DFT results

| compound | method | remark | result |
|---|---|---|---|
| Pm-3m TmMg(110) on P4_2/mnm FeGa3(101) | r2SCAN+rVV10 with HSE06 band edges | this method failed a lab check: a barrier's change between two metals on one substrate; 4f levels left out | Schottky barrier height for electrons 0.38 eV; Schottky barrier height for holes 0.54 eV |
| Lu0.6Ga0.4O1.5 on a 4H-SiC substrate | r2SCAN with hybrid band edges | a learned potential made the glass; this method failed a lab check: barrier for electrons | conduction-band offset ΔEc (Lu0.6Ga0.4O1.5 minus 4H-SiC) 0.002 eV |
| NbIr contact on AlGaN2(000-1) | r2SCAN with HSE06 band edges | this method failed its lab check | Schottky barrier height for electrons 1.43 eV; Schottky barrier height for holes 2.76 eV |
| AlF3(01−12)/Ru(0001) interface | r2SCAN+rVV10 with HSE06 band edges | - | Schottky barrier height for electrons 2.36 eV |
| SrO-terminated SrTiO3(001)/Pd(001) interface | r2SCAN+rVV10 with HSE06 band edges | - | Schottky barrier height for electrons 1.50 eV |
| Al0.8Ca0.2O1.2N0.13 on a GaN substrate | r2SCAN with hybrid band edges | a learned potential made the glass; this method failed a lab check: barrier for electrons | conduction-band offset ΔEc (Al0.8Ca0.2O1.2N0.13 minus GaN) 2.204 eV |
| Co(0001) contact to 1L-MoS2 | r2SCAN+rVV10 with HSE06 band edges | this method failed a lab check: a barrier's change between two contacts, against spectra | Schottky barrier height for electrons 0.696 eV; Schottky barrier height for holes 1.381 eV |
| NiAl contact on diamond(001) | r2SCAN with HSE06 band edges | this method failed its lab check | Schottky barrier height for electrons 4.46 eV; Schottky barrier height for holes 0.84 eV |